Computed values

ErScIr2Ga4 in Amm2, (001) surface by PET-MAD -> non-dissociative CH4 adsorption energy for structures optimised and evaluated with a machine-learning interatomic potential -0.35 eV